Computed values

compound; functional; remark; result
a single Cu adatom on monolayer h-BN under 3% of biaxial tension; transition-state theory on rev-vdW-DF2 with r²SCAN+rVV10's prefactor; "the same calculation in r2SCAN+rVV10 missed its lab check on barriers; only a scale, as the barrier is under 3 kT"; "jump rate per path along the easiest diffusion direction at 100 °C 8.9e+10 s⁻¹; jump rate per path along the easiest diffusion direction at 250 °C 2e+11 s⁻¹; jump rate per path along the easiest diffusion direction at 400 °C 3.2e+11 s⁻¹"
one Co adatom on strained Rh(111) (ε_xx = ε_yy = +1.5%); transition-state theory on RPBE with PBEsol's prefactor; not checked against measurements; "jump rate per path along the easiest diffusion direction at 25 °C 2.6e+09 s⁻¹; jump rate per path along the easiest diffusion direction at 100 °C 1.1e+10 s⁻¹; jump rate per path along the easiest diffusion direction at 250 °C 5.7e+10 s⁻¹; jump rate per path along the easiest diffusion direction at 400 °C 1.4e+11 s⁻¹"
a single Ga adatom on Si(111), with one Cl on each top Si atom; transition-state theory on rev-vdW-DF2 with r²SCAN+rVV10's prefactor; "the same calculation in r2SCAN+rVV10 missed its lab check on barriers; only a scale, as the barrier is under 3 kT"; jump rate per path along the easiest diffusion direction at 400 °C 1.7e+11 s⁻¹
a single Zn adatom on Al(110); transition-state theory on RPBE with r²SCAN+rVV10's prefactor; the same calculation in r2SCAN+rVV10 missed its lab check on barriers; "jump rate per path along the easiest diffusion direction at 25 °C 6.6e+07 s⁻¹; jump rate per path along the easiest diffusion direction at 100 °C 5.8e+08 s⁻¹; jump rate per path along the easiest diffusion direction at 250 °C 7e+09 s⁻¹; jump rate per path along the easiest diffusion direction at 400 °C 2.8e+10 s⁻¹"
a single W adatom on Mo(211); transition-state theory on PBEsol with r²SCAN+rVV10's prefactor; "the same calculation in r2SCAN+rVV10 missed its lab check on barriers; the adatom is metastable, as it's lower once it enters or rearranges the surface"; "jump rate per path along the easiest diffusion direction at 25 °C 12 s⁻¹; jump rate per path along the easiest diffusion direction at 100 °C 2100 s⁻¹; jump rate per path along the easiest diffusion direction at 250 °C 800000 s⁻¹; jump rate per path along the easiest diffusion direction at 400 °C 2.1e+07 s⁻¹"
single platinum adatom on a bare TiC(100) surface; transition-state theory on RPBE with r²SCAN+rVV10's prefactor; the same calculation in r2SCAN+rVV10 missed its lab check on barriers; "jump rate per path along the easiest diffusion direction at 25 °C 49000 s⁻¹; jump rate per path along the easiest diffusion direction at 100 °C 1.2e+06 s⁻¹; jump rate per path along the easiest diffusion direction at 250 °C 4.7e+07 s⁻¹; jump rate per path along the easiest diffusion direction at 400 °C 3.6e+08 s⁻¹"
single fluorine adatom on a bare TaC(100) surface; transition-state theory on rev-vdW-DF2 with r²SCAN+rVV10's prefactor; the same calculation in r2SCAN+rVV10 missed its lab check on barriers; "jump rate per path along the easiest diffusion direction at 25 °C 1e-06 s⁻¹; jump rate per path along the easiest diffusion direction at 100 °C 0.0058 s⁻¹; jump rate per path along the easiest diffusion direction at 250 °C 110 s⁻¹; jump rate per path along the easiest diffusion direction at 400 °C 26000 s⁻¹"
single sulfur adatom on a bare InAs(110) surface; transition-state theory on PBEsol with r²SCAN+rVV10's prefactor; the same calculation in r2SCAN+rVV10 missed its lab check on barriers; "jump rate per path along the easiest diffusion direction at 25 °C 1.5 s⁻¹; jump rate per path along the easiest diffusion direction at 100 °C 530 s⁻¹; jump rate per path along the easiest diffusion direction at 250 °C 440000 s⁻¹; jump rate per path along the easiest diffusion direction at 400 °C 1.9e+07 s⁻¹"